DFT results

When a surface Al atom (bonded to 3 O, and to O of the adsorbate; 0.3 Å above the adsorbate-free surface's top heavy atom) beside intact adsorbed EtCOOH on clean (0001)-oriented α-Al2O3 surface (adsorption density 0.73 nm⁻²) is calculated with r2SCAN ΔSCF on r2SCAN+rVV10 geometries (remark: its calibration, in a metal, may not carry over; at best metastable, as a reacted form is lower), the Al 2p3/2 binding energy (referenced to the vacuum level of the adsorbate-free surface, calibrated to one measured line) is 78.56 eV.